Simulation summary

| compound | case | method | remark | adsorption energy (negative if bound) [eV] |
|---|---|---|---|---|
| atomic S adsorbed on fluorinated α-Al2O3(0001), with 15.3 bridging F per nm² | coverage 0.73 per nm² | ωB97M-V//r²SCAN+rVV10 | not checked against measurements | -0.12 |